Computed values

Compound & Case & Method & Remark & Activation energy Ea [eV] & Reaction energy ΔE, products fully separated [eV] \\
\hline
amorphous Ta2O5 with 4.7 OH per 100 Å² of surface & reaction C5H13O2Si* + H* → C3H8 + C2H6O2Si* at a full inhibitor layer of trimethoxy(propyl)silane (bound by Si(nPr)(OMe)3 + H* → SiC5H13O2* + CH4O; 1.6 per nm²), 1.27 nm² cell & rev-vdW-DF2//r2SCAN+rVV10 & r2SCAN+rVV10 missed its lab check on layers' densities and losses; one patch of a glass that a learned potential made; the slab has a lower form & 1.77 & 0.40 \\